We ran PBEsol on a neutral vacancy on the arsenic sublattice (V(As)) (8-fold site) in BaSrZnAs2 in Cmc21 (supercell size: 30 atoms) (remark: doubtful: the moment doesn't fit the electron count, so bands are partly filled on this k-mesh) and found that its computed widest gap near the Fermi level is 0.394 eV and its computed gap between filled and empty levels is 0.000 eV.

We ran PBEsol on Ag substituting for Hg in HgZn2S3 in P21 (1 in 4) and found that its computed widest gap near the Fermi level is 0.817 eV and its computed gap between filled and empty levels is 0.000 eV.

We ran r2SCAN on a neutral vacancy on the magnesium sublattice (V(Mg)) in Ca2MgAu in P4/mmm (supercell size: 32 atoms) and found that its mean outward shift of the defect site's first shell of neighbours is 0.024 Å and its largest shift of a host atom is 0.226 Å.

When rhenium replacing tungsten (Re(W)) (site 1 of 2) in TaW4Si10 in I4/mmm (doped with 25% rhenium) is calculated with TM, the density of states within about 0.4 eV of the Fermi level is 0.226 states/eV per atom.